[rev-vdW-DF2] Si2Cl6 adsorbed on Si-terminated Mo3Si(110) precovered with 5.9 Br per nm², 1.35 nm² cell: intra-adsorbate Cl–Si bond length = 2.05 Å, adsorbate Si–Si bond length = 2.37 Å